Simulation summary

perovskite CaTiO3:Sr,Zr (1 Sr_Ca + 1 Zr_Ti per 8 f.u.), single stress-free SQS, space group P1, pseudocubic axes a ≤ b ≤ c, single-domain response at 0 K and constant strain by r2SCAN+rVV10 with PBEsol's Born charges and ε∞ (remark: this method missed its lab check; the perovskite cell's tilts and polarity may come from its cation order; the cell is polar, so this may be a frozen ferroelectric's response; r2SCAN+rVV10 overestimates undoped CaTiO3's permittivity) => static relative permittivity ε_r (lowest principal value) 95.9, middle principal value of the diagonalised static permittivity tensor 162, static dielectric constant κ along the highest-permittivity principal axis 192
zinc-blende SiGe, Ag replacing Si, an ordered alloy, charge +1, spin 1, about Cs symmetry, nucleus: Si with 4 Ge at 2.40 Å, 10.05 Å from the atom with the most spin, mean of 2 alike by HSE (remark: the isotropic part lacks core polarization) => isotropic hyperfine constant a(²⁹Si) -3.40 MHz, ²⁹Si dipolar hyperfine coupling T (A∥ = a_iso + 2T) -1.17 MHz
adsorption system of C2H4 on hydroxylated Y2O3(111) (bixbyite), 3.1 bridging OH nm^-2, molecularly adsorbed at 0.52 per nm² by r2SCAN+rVV10 => Q_Bader(adsorbate), net -0.03 e, vacuum level shift ΔE_vac due to adsorption -0.03 eV
water-induced rupture of the Ge–Ge bond in the model germanium cluster Ge(GeH3)2(OH)-GeH3 with the aid of H3PO4 in aqueous medium, with 3 extra water molecules treated explicitly, 1 mol L⁻¹ etchant, direct pathway involving no adduct by ωB97M-V/C-PCM//B3LYP-D4 (remark: this method missed its lab check; in ωB97M-V/SMD it lies below a neighboring minimum, so is no barrier from that side) => free energy at 25 °C of the second activated complex (3 hydrogen transfers) relative to the sum of the individual reactant free energies 147.4 kJ mol⁻¹
Cl-precovered Ru(0001) (5.9 Cl per nm²) with adsorbed N2, 1.02 nm² surface supercell by rev-vdW-DF2 => nearest surface Ru distance from adsorbate N 1.98 angstrom, N–N bond length in the adsorbate 1.12 angstrom
amorphous In-Ga-Zn-O (In:Ga:Zn = 1:3:6), In atom (bonded to 5 O; 3.78 Å from the defect) at interstitial H (charge -1; as H on metal; nearest metals Ga at 1.6 Å, Ga at 2.0 Å, Ga at 2.9 Å, In at 3.0 Å and Zn at 3.3 Å) by LAK on r2SCAN geometries (remark: such values missed their lab check, which had only other elements; a learned potential made the glass; usually not the lowest form at this charge) => C_Q (e²qQ/h) of ¹¹⁵In -148 MHz
O_i in a-In-Zn-O (In:Zn = 1:5), averaged across sites by HSE06 + transition-state theory with r2SCAN prefactors (remark: a learned potential made the glass; not checked against measurements; it may sooner change its charge at most sites; a lower hop is often missed) => log10 of the per-second rate at which the O–O bond moves to another pair of O by its lowest-barrier path, charge state 0, at 100 °C -5.4, log10 of the per-second rate at which the O–O bond moves to another pair of O by its lowest-barrier path, charge state 0, at 250 °C -0.1, log10 of the per-second rate at which the O–O bond moves to another pair of O by its lowest-barrier path, charge state 0, at 400 °C 2.9
splitting of the Si–Si bond of the SiGe model cluster Si(OH)3-Si(SiH3)2GeH3 on reaction with the F⁻ anion under aqueous conditions, 3 added explicit waters, c(etchant) = 1 mol/L, along the associative path by LC-ωPBE-D3(BJ)/SMD//B3LYP-D4 (remark: this method missed its lab check) => Gibbs free energy of the product complex relative to the separated reactants at 25 °C -52.8 kJ mol⁻¹